double perovskite Ba2NiMoO6, temperature: 300
functional: r2SCAN+U
remark: without scattering by spins
r2SCAN+U Boltzmann-transport lattice thermal conductivity κl along the highest-κ direction at 300 K: 6.60 W/(m·K)
average κL at 300 K without isotope scattering (r2SCAN+U, phonon BTE): 6.71 W/(m·K)
BTE-calculated LTC along the a axis at 300 K using r2SCAN+U: 6.60 W/(m·K)
κ_lat,b (300 K, BTE, r²SCAN+U): 6.60 W/(m·K)
c-axis lattice thermal conductivity at 300 K from the Boltzmann transport equation with r2SCAN+U: 6.60 W/(m·K)

vanadium oxide V5O12 [P21/c]
functional: r2SCAN+U
calculated density: 2.97 g/cm³
decomposition energy (negative if stable): 28 meV per atom

copper tin antimonide CuSn2Sb3 [Cc]
functional: r2SCAN+rVV10
T_vis (daylight, 200 nm thick film): 0.00 %
−ε1/ε2 at 555 nm: 0.00
spectral reflectance at 555 nm: 45 %
absolute reflectance anisotropy between polarizations at 555 nm: 3 points

neodymium molybdenum oxide NdMoO4 [C2/c]
functional: Boltzmann equation in r2SCAN
remark: without scattering by spins
highest-to-lowest directional ratio of lattice thermal conductivity κl at 300 K obtained by solving the BTE with r2SCAN force constants: 1.34
lowest directional κL at 300 K (r2SCAN, phonon BTE): 2.90 W/(m·K)
orientationally averaged κ_lat at 300 K from r2SCAN: 3.34 W/(m·K)

ordered RhIn0.2Al0.8 [P4/mmm]
functional: r2SCAN
width of the photon-energy interval showing hyperbolic behaviour: 0.00 eV
CIE 1976 a,b chroma: 4
L* colour parameter: 75
CIELAB red–green component: 0.00
color coordinate b*: 4
lowest of the three principal plasma energies: 4.57 eV

BaGdFe4O7 [P21]
functional: r2SCAN+U
net spin moment: 0.46 μB/atom

Cs-Ag-Cd compound Cs2AgCd [R3m]
functional: r2SCAN
r2SCAN electron-phonon resistivity at 300 K in the lowest-resistivity direction, including any SOC correction: 25.83 μΩ·cm

cupric chromate (CuCrO4) [P-1]
functional: Boltzmann equation in r2SCAN+U
remark: without scattering by spins
κ_lat anisotropy ratio (max/min) at 300 K from BTE calculations using r2SCAN with a Hubbard U correction: 3.77
lowest directional κL at 300 K (r2SCAN+U, phonon BTE): 1.79 W/(m·K)
directionally averaged κL at 300 K (BTE, r2SCAN+U): 4.50 W/(m·K)

Mn-Zn-Ga compound Mn2ZnGa [P4/mmm]
functional: r2SCAN
elastic shear modulus: 57 GPa
modulus of elasticity: 141 GPa

ordered Sn0.5Ge0.5Se [Pm], (001) surface
functional: r2SCAN+rVV10
surface energy per unit area: 0.28 J m-2

HfCuSiAs [P4/nmm]
functional: the Boltzmann equation for a metal (r2SCAN, scaled by Ziman's formula, with PBEsol's spin-orbit correction)
r2SCAN Ziman electron-phonon resistivity at 77 K, SOC-corrected where applicable: 1.88 μΩ·cm

potassium cadmium oxide K2CdO2 [Pbcn]
functional: r2SCAN
elastic shear modulus: 18 GPa
modulus of elasticity: 48 GPa

Ti4GaN2 [P63/mmc]
functional: r2SCAN
remark: the magnetic order is undecided
net spin moment: 0.00 μB/atom

Pt-Cu compound Pt2Cu [Pnma]
functional: Meep, on r2SCAN
extinction ratio of the wire grid at 365 nm: 24.3 dB
TM transmittance of the wire-grid polarizer at 365 nm: 68 %

neodymium indium telluride Nd4InTe3 [I4/mmm]
functional: r2SCAN, from the optical spectrum
plasma frequency ωp of the free electrons: 2.97 eV

dipalladium silicide (Pd2Si) [I4/mmm]
functional: r2SCAN
calculated density: 8.71 g/cm³
decomposition energy (negative if stable): 61 meV per atom
energy of cohesion: 4.91 eV/atom
N(EF): 0.36 per eV per atom
experiment: Pd2Si (Fe2P type, P-62m): density 9.589 g/cm³ (X-ray density)

In2GeS [I-42d]
functional: HSE06
p-type Fermi surface complexity factor calculated with the HSE06 hybrid functional: 2.0
HSE06 hole effective mass along the lightest direction: 0.97 m0
HSE06 hole effective mass along the heaviest direction: 1.33 m0
minimum same-k energy spacing between the topmost valence band and the next near the valence band maximum in HSE06: 0.05 eV
assured Nv*K* for holes (HSE06): 1.7
assured hole density-of-states effective mass (HSE06): 1.66 m0

cadmium aluminum oxide CdAl12O19 [P63/mmc]
functional: G₀W₀@r2SCAN
calculated difference between the direct and fundamental G0W0 band gaps without excitonic effects: 0.00 eV

ZrSeS [P3m1], temperature: 300
functional: Boltzmann equation in the hybrid HSE06+D3
orientationally averaged κph at T = 300 K from the BTE with HSE06 force constants: 10.61 W/(m·K)
lattice contribution to the thermal conductivity at 300 K, minimized over direction (Boltzmann equation, HSE06 hybrid functional): 4.28 W/(m·K)
κph anisotropy ratio (max/min, 300 K, HSE06-BTE): 3.22
mean ratio of phonon linewidth to phonon frequency at 300 K from the Boltzmann equation with HSE06 force constants: 1.90 %
κC/(κP + κC) at 300 K (phonon BTE, HSE06): 1.00 %

silver nickel cobalt oxide AgNiCo3O8 [C2/m]
functional: r2SCAN+U
remark: without scattering by electrons or spins
BTE-calculated LTC along the a axis at 300 K using r2SCAN+U: 21.45 W/(m·K)
κ_lat,b (300 K, BTE, r²SCAN+U): 19.17 W/(m·K)
c-axis lattice thermal conductivity at 300 K from the Boltzmann transport equation with r2SCAN+U: 7.00 W/(m·K)
r2SCAN+U Boltzmann-transport lattice thermal conductivity κl along the highest-κ direction at 300 K: 21.45 W/(m·K)
average κL at 300 K without isotope scattering (r2SCAN+U, phonon BTE): 15.16 W/(m·K)

beta-NaFeO2-type magnesium silicon nitride
functional: perturbation theory (r2SCAN)
electronic contribution to the dielectric constant as entered in AMSET: 4.1

cesium palladium antimonide CsPd2Sb [Pmmn]
functional: r2SCAN+rVV10
volume per atom: 28.8 Å3/atom

scandium molybdenum nitride Sc3MoN4 [P2/c]
functional: Boltzmann equation in the hybrid HSE06
mean ratio of phonon linewidth to phonon frequency at 300 K from the Boltzmann equation with HSE06 force constants: 1.28 %

W-Mo compound W4Mo5 [I4/mmm], (211) surface
functional: r2SCAN
surface energy per unit area: 3.50 J m-2

Mo3Al2GeSi3 [C2]
functional: r2SCAN+rVV10
ratio of the two largest principal plasma energies (smaller/larger): 0.64
solar absorptance αs (flat surface): 54 %
T_vis (daylight, 10 nm thick film): 22 %
−ε1/ε2 at 633 nm: 0.00
spectral reflectance at 633 nm: 47 %
absolute reflectance anisotropy between polarizations at 633 nm: 3 points

InGeSe3 [P-31m], (0001) surface
functional: r2SCAN
valence band maximum below the vacuum level: 6.22 eV

yttrium cadmium nitride Y2CdN [Cmcm]
functional: phonons alone in r2SCAN, at 300 K
electronic mean free path ℓ at T = 300 K from r²SCAN, with any spin–orbit coupling correction included: 5.8 nm
ρph(300 K) from r2SCAN with any SOC correction: 48.75 μΩ·cm

monazite-type lanthanum orthovanadate
functional: r2SCAN
calculated density: 5.04 g/cm³
decomposition energy (negative if stable): 10 meV per atom
energy of cohesion: 6.60 eV/atom

Sr3GeO5 [P4/ncc], (111) surface
functional: r2SCAN
surface energy per unit area: 1.09 J m-2

Ca3SbBO3 [P63/mmc]
functional: r2SCAN+rVV10
volume per atom: 18.0 Å3/atom

Ag2CuP4O12 [C2/c]
functional: r2SCAN+U
calculated density: 4.06 g/cm³
decomposition energy (negative if stable): 0 meV per atom

kesterite AgCuZnSnSe4
functional: HSE06
volume per atom: 25.0 Å3/atom